{"formula": "TaC", "sg": "Fm-3m", "case": "random substitution of carbon by chlorine, 12% of C sites, equivalent to 5.8 per 100 total lattice sites", "xc": "GGA-PBEsol", "root-mean-square displacement of the atoms from their lattice sites [Å]": 0.20, "largest principal strain against the perfect crystal at equal volume (in any cell, uncertain by up to 2 points) [%]": 1.1}
{"formula": "AlN (wurtzite), Li content 4.17% and Hf content 8.33% of cation sites", "case": "fully relaxed Al42Hf4Li2N48 supercell, one special quasi-random structure", "xc": "GGA-PBEsol", "static permittivity perpendicular to c (at fixed strain)": 8.87, "static permittivity along c (at fixed strain)": 11.19}
{"formula": "alpha-Al2O3", "case": "hydrogen–carbon defect pair (H_i–C_O), charge +1, C1 symmetry, local vibrational mode: the 3rd highest of 3, a bend or wag of H across its bond to C", "xc": "PBEsol at r2SCAN's lattice", "harmonic wavenumber [cm-1]": 1078}
{"formula": "gaseous TiOI2", "case": "name: diiodooxotitanium", "xc": "CCSD(T)//ωB97X-D3(BJ)", "remark": "not checked against measurements", "vertical ionization energy [eV]": 9.83, "adiabatic ionization energy (the cation is rearranged) [eV]": 9.41, "adiabatic electron affinity [eV]": 2.71}
{"formula": "the aqueous cleavage of the Si-N bond of Si(NH2)2F-NHSiH3 (a cluster model of silicon nitride) by H3PO4", "case": "2 further explicit waters, etchant at 1 mol/L, associative path", "xc": "r2SCAN-D4/SMD//B3LYP-D4", "remark": "this method missed its lab check; probably overstates the barrier, as another protonated group would leave first; ωB97M-V's Si-N barriers are far below those from measured etch rates", "Gibbs energy barrier at 25 °C (largest rise from the reactants or any minimum reached first) [kJ/mol]": 22.2, "log10 of the Eyring rate per bond in s⁻¹ (25 °C, 1 mol/L of etchant)": 8.9}
{"formula": "polar orthorhombic (Pca21) ZrO2 with Si on 6.25% of the cation sites", "case": "(111) film at -1% biaxial strain, one quasi-random Zr30Si2O64 cell, lowest unconstrained path found for polarization reversal in 32 formula units", "xc": "r2SCAN+rVV10", "remark": "not checked against measurements; the path passes a structure below both polar states", "switching barrier [meV per formula unit]": 2.8}
{"formula": "bare W(110)", "case": "reaction Hf(NMe2)4 → Hf(NMe2)3* + NMe2* (Hf(NMe2)4 = tetrakis(dimethylamido)hafnium) at a full inhibitor layer of chlorotrimethylsilane (bound by SiMe3Cl → SiC3H9* + Cl*; 2.0 per nm²), 1.48 nm² cell", "xc": "optB88-vdW//r2SCAN+rVV10", "remark": "not checked against measurements; from a constrained structure, not a true saddle; the inhibitors move aside, over an unknown barrier", "transition-state energy (relative to the separated reactants) [eV]": -0.20, "activation barrier (from the adsorbed state) [eV]": 0.93, "shift of the transition-state energy by the inhibitor (inhibited less uninhibited surface, each at its best site) [eV]": 2.76}
{"formula": "amorphous In-Ga-Zn oxide (In:Ga:Zn = 2:1:3)", "case": "O atom (bonded to 2 In and 1 Ga at 1.88 to 2.13 Å), defect-free, quenched sample 2", "xc": "LAK on r2SCAN geometries", "remark": "such values missed their lab check; a learned potential made the glass", "quadrupole coupling C_Q of ¹⁷O [MHz]": 3.34}
{"formula": "wurtzite ZnO", "sg": "P63mc", "case": "Au on Zn's site, charge -1, Au relaxed off the site, no free-carrier scattering, averaged over directions", "xc": "HSE06 (partly with r2SCAN force constants) + T-matrix and Boltzmann transport", "remark": "the same calculation in r2SCAN missed its lab check on dopants that give free carriers; the defect's scattering is probably a little low", "threshold defect concentration (lowering the lattice thermal conductivity at 300 K by 10%) [cm⁻³]": 4e+18, "threshold defect concentration (lowering the lattice thermal conductivity at 300 K by 50%) [cm⁻³]": 8.6e+19}
{"formula": "amorphous In-Ga-Zn-O (In:Ga:Zn = 2:1:1)", "case": "H atom (neighbours In at 1.79 Å (which has 5 O), Zn at 1.95 Å (4 O); nearest O at 2.47 and 2.50 Å) at interstitial H (charge -1; as H on metal; nearest metals In at 1.8 Å, Zn at 2.0 Å, In at 2.8 Å, In at 2.9 Å and Ga at 2.9 Å)", "xc": "r²SCAN", "remark": "such values missed their lab check, which had only other elements; a learned potential made the glass; usually not the lowest form at this charge", "quadrupole coupling C_Q of ²H [MHz]": 0.064, "field-gradient asymmetry η": 0.12}
{"formula": "N2H4 on H-covered Ru(0001) (θ_H = 1 ML, fcc hollows)", "case": "associative (non-dissociative) adsorption at 0.99 nm⁻²", "xc": "r2SCAN+rVV10", "deformation energy of the surface [eV]": 0.23, "deformation energy of the adsorbate [eV]": 0.15, "interaction energy of the deformed adsorbate and surface [eV]": -1.07, "nonlocal dispersion term of the adsorption energy [eV]": -0.27, "zero-point energy change on adsorption [eV]": 0.08, "highest harmonic wavenumber of the adsorbate [cm-1]": 3513}
{"formula": "a Si dangling bond (backed by three C) near the interface of SiO2 on the polar faces of 4H-SiC", "case": "0.8 Å into the 4H-SiC from interface 1, the Si face, (0001), of 4H-SiC against SiO2, total charge 0, reaction: Si• + NH3 → Si-NH2 + H", "xc": "r2SCAN+rVV10", "remark": "one path at one site in one model; an end point may not be fully relaxed; the path dips below its start; not checked against measurements", "energy of the initial state relative to the neutral dangling bond alone and NH3 in the gas [eV]": -0.14}
{"formula": "Si-I", "case": "nitrogen–boron defect pair (N_Si–B_Si), charge -1, spin 1/2, about C3v symmetry, nucleus: Si with 4 Si at 2.35 to 2.36 Å, 3.42 Å from the atom with the most spin, mean of 3 alike", "xc": "PBEsol on HSE06 geometries", "remark": "sensitive to the k-mesh; the isotropic part lacks core polarization", "isotropic ²⁹Si hyperfine coupling a [MHz]": -36.1, "axial ²⁹Si hyperfine coupling b (A∥ = a + 2b) [MHz]": -2.20}
{"formula": "Si substituting for Mo at the coincidence interface of tetragonal MoSi2(110) with two sheets of graphene", "case": "1 antisite per 0.71 nm² of interface, 4:13 coincidence of surface cells, twist angle 13.9°, in-plane strains of 2.1% and 1.8% in graphene", "xc": "r2SCAN+rVV10", "remark": "not checked against measurements; an idealized interface, with no sites tried inside the graphene", "free-surface segregation energy from a substitutional site in bulk MoSi2 (negative if bound) (antisite atom on the MoSi2 fracture surface) [eV]": -4.72}
{"formula": "the reaction Al(C2H5)3Cl* → Al(C2H5)2Cl* + C2H5* on Al/Ni-terminated NiAl(110)", "xc": "harmonic transition-state theory on optB88-vdW//rev-vdW-DF2", "remark": "the same calculation in rev-vdW-DF2 missed its lab check on barriers", "log10 of the forward rate constant in s⁻¹ (200 °C)": 8.3, "log10 of the forward rate constant in s⁻¹ (300 °C)": 9.2, "log10 of the forward rate constant in s⁻¹ (400 °C)": 9.8, "log10 of the backward rate constant in s⁻¹ (300 °C, per site at unit coverages)": 4.6}
{"formula": "fluorinated β-Ga2O3(010), with 11.6 F per nm²", "case": "ligand transfer F* + SiHCl(CH3)2 → Cl* + SiHF(CH3)2, which hands Cl to a top Ga atom (originally bonded to 3 F and 2 O), 1.37 nm² cell", "xc": "HSE06-D3(BJ)//r2SCAN+rVV10", "remark": "r2SCAN+rVV10 missed its lab check on barriers; the surface is metastable, as it has a lower form", "activation barrier (from the adsorbed state) [eV]": 0.64, "transition-state energy (relative to the separated reactants) [eV]": -0.42, "reverse barrier (from the adsorbed products) [eV]": 0.09}
{"formula": "a-InGaZnO4 obtained at a quenching rate of 270 K ps⁻¹", "case": "In atom (bonded to 6 O; 3.59 Å from the defect) at an O vacancy holding two H (charge 0; as two H on metals; the missing O was bonded to 2 In, 1 Ga and 1 Zn; nearest metals Ga at 1.8 Å, In at 2.2 Å, In at 2.3 Å, Zn at 2.3 Å and In at 3.6 Å)", "xc": "LAK on r2SCAN geometries", "remark": "such values missed their lab check, which had only other elements; a learned potential made the glass", "quadrupole coupling C_Q of ¹¹⁵In [MHz]": 91}
{"formula": "Σ11(113)[1-10] STGB in bcc Ta", "xc": "GGA-PBEsol", "remark": "the same calculation in r2SCAN missed its lab check", "grain boundary energy [J/m²]": 1.394}
{"formula": "single Sn adatom on a free-standing pristine 1T-TiS2 monolayer", "xc": "rev-vdW-DF2 on r2SCAN+rVV10 geometries", "remark": "the same calculation in r2SCAN+rVV10 missed its lab check", "binding energy (at its deepest site, against the free atom, positive if bound) [eV]": 3.52, "energy relative to the free atom (at the transition state for passing through) [eV]": 0.72}
{"formula": "2,3-dimethyl-1,3-butadiene adsorbed on bare Cu(111)", "case": "associative (non-dissociative) adsorption at 1.14 nm⁻²", "xc": "r2SCAN+rVV10", "shortest bond from adsorbate C to surface Cu [Å]": 2.12, "largest change in C-C bond length on adsorption [Å]": 0.080, "largest change in C-H bond length on adsorption [Å]": 0.012}
{"formula": "amorphous In-Ga-Zn-O (In:Ga:Zn = 4:2:3)", "case": "O atom (bonded to 1 In and 2 Ga; 2.84 Å from the defect) at interstitial H (charge -1; as H on metal; nearest metals Zn at 1.7 Å, In at 2.0 Å, Ga at 2.5 Å, Zn at 3.0 Å and In at 3.1 Å)", "xc": "r²SCAN", "remark": "not checked against measurements; a learned potential made the glass; usually not the lowest form at this charge; includes a lasting rearrangement of the glass; without the cell's charged background, about 0.2 eV higher per unit of positive charge; with the core hole its sign may differ", "initial-state O 1s binding-energy shift (relative to its element's mean in the defect-free film) [eV]": 0.28, "initial-state O 1s binding-energy shift (relative to the same atom without the defect) [eV]": -0.14}
{"formula": "gas-phase reaction MoCl5 + H2O → MoCl4(OH) + HCl", "xc": "transition-state theory on PBE0-D3(BJ)", "remark": "not checked against measurements; the barrier from the reactants' complex may be much higher", "log10 of the rate per molecule in s⁻¹ under 100 Pa of the co-reactant (200 °C)": 0.7, "log10 of the rate per molecule in s⁻¹ under 100 Pa of the co-reactant (300 °C)": 1.0, "log10 of the rate per molecule in s⁻¹ under 100 Pa of the co-reactant (400 °C)": 1.3}
{"formula": "a-Nb2O5", "case": "one H2 molecule, site of lowest insertion energy in one supercell, nearest atom of the unperturbed glass 2.43 Å from its center, tightest contact H–O 2.16 Å, thermal motion neglected", "xc": "r2SCAN+rVV10", "remark": "a learned potential made the glass", "Bader charge of the molecule [e]": 0.02, "bond length in the molecule [Å]": 0.754, "largest displacement of an atom of the glass [Å]": 0.11, "strain energy of the glass [eV]": 0.05}
{"formula": "Zr (single atom) / free-standing pristine 1L 1H-MoSe2", "xc": "r2SCAN+rVV10", "remark": "not checked against measurements; a trap on the path costs more to leave; assumes that the spin changes freely", "barrier to pass through the sheet from where it lands [eV]": 0.41}
{"formula": "Mo(CH2CHCH2)_ads on molybdenum (111)", "xc": "RPBE//rev-vdW-DF2", "remark": "the same calculation in rev-vdW-DF2 missed its lab check", "formation energy (against Mo(s), CH4(g) and H2(g)) [eV]": 2.46}
{"formula": "bixbyite In2O3", "sg": "Ia-3", "case": "fluorine–fluorine defect pair (F_i–F_i), charge -1, spin 1/2, about C1 symmetry, nucleus: F with 2 In at 2.12 to 2.16 Å and 1 O at 2.31 Å, part of the defect, 2.31 Å from the atom with the most spin", "xc": "HSE", "remark": "in a test radical the isotropic part was over 25% off the all-electron value", "principal ¹⁹F hyperfine value (smallest in size) [MHz]": -6.75, "principal ¹⁹F hyperfine value (middle in size) [MHz]": -7.56, "principal ¹⁹F hyperfine value (largest in size) [MHz]": 345, "core-polarization part of the isotropic ¹⁹F hyperfine coupling [MHz]": -80.5}
{"formula": "a-GeS2", "case": "reaction Ge-S + HF → Ge-F + H-S of one molecule with one Ge-S bond, at a typical Ge–S–Ge linkage of 82°, breaking bond 2.27 Å, target Ge bonded to 4 S, leaving S to 2 Ge", "xc": "r2SCAN+rVV10", "remark": "not checked against measurements; a learned potential made the glass", "energy of the molecule beside the bond before it reacts (relative to the free gas and the empty glass) [eV]": -0.31}
{"formula": "W3NiB3", "sg": "Cmcm", "case": "r2SCAN structure, axes a < b < c", "xc": "r2SCAN + Boltzmann transport with a constant mean free path", "remark": "this method missed its lab check", "ordinary weak-field Hall coefficient at 295 K (negative if electron-like) (field along a) [×10⁻¹⁰ m³/C]": -3.56, "ordinary weak-field Hall coefficient at 295 K (negative if electron-like) (field along b) [×10⁻¹⁰ m³/C]": -1.03, "ordinary weak-field Hall coefficient at 295 K (negative if electron-like) (field along c) [×10⁻¹⁰ m³/C]": -2.05, "ordinary weak-field Hall coefficient at 295 K (negative if electron-like) (averaged over directions) [×10⁻¹⁰ m³/C]": -2.22}
{"formula": "amorphous In-Zn oxide (In:Zn = 5:1)", "case": "O atom (bonded to 4 In; 2.73 Å from the defect) at interstitial H (charge -1; as H on metal; nearest metals In at 1.9 Å, In at 2.3 Å, Zn at 2.6 Å, Zn at 2.9 Å and In at 3.2 Å)", "xc": "r²SCAN", "remark": "such values missed their lab check; a learned potential made the glass; usually not the lowest form at this charge", "quadrupole coupling C_Q of ¹⁷O [MHz]": -1.89, "field-gradient asymmetry η": 0.60}
{"formula": "clean Si(001)-2×1, with one Ge atom in the nearest like top site that isn't bonded to the site", "case": "reaction SiH3CH3(g) → SiH2CH3* + H* (dissociative adsorption) at the two atoms of one dimer (bare Si and bare Si), 2.36 nm² cell", "xc": "r2SCAN+rVV10", "remark": "not checked against measurements", "adsorption energy before reaction (negative if bound) [eV]": -0.66, "reaction energy (from the separated reactants to the product) [eV]": -2.32}
{"formula": "gas-phase reaction GeCl4 + H2S → GeCl3(SH) + HCl", "xc": "transition-state theory on ωB97M(2)//PBE0-D3(BJ)", "remark": "not checked against measurements; the barrier from the reactants' complex may be much higher", "log10 of the rate per molecule in s⁻¹ under 100 Pa of the co-reactant (200 °C)": -12.4, "log10 of the rate per molecule in s⁻¹ under 100 Pa of the co-reactant (300 °C)": -9.7, "log10 of the rate per molecule in s⁻¹ under 100 Pa of the co-reactant (400 °C)": -7.8}
{"formula": "Pmn21-HfO2 (polar orthorhombic) as a freestanding (100) slab 3 cation layers thick", "case": "orientation given in the axes of a 3.4 × 5.1 × 3.8 Å cell, both faces clean", "xc": "r2SCAN+rVV10", "remark": "not checked against measurements; it may have no barrier to the lower form; only metastable; the k-mesh can miss a band edge", "electron affinity (from the bulk band edge, mean of both faces) [eV]": 1.71}